Task: estimate the LDA on r²SCAN+rVV10 geometries result for a shorted capacitor of wurtzite Al0.67Sc0.33N (0001) between Mo(110) electrodes (8 cation planes thick, ordered alloy with zigzag chains of the rarer cation, bcc Mo strained to fit the film, single domain, with Ti in place of the metal of the electrode's first plane at its top interface) (remark: not checked against measurements; an interface reacted; an energy is sensitive to the k-mesh).
Answer: energy per unit area for upward polarization relative to downward 0.82 J m-2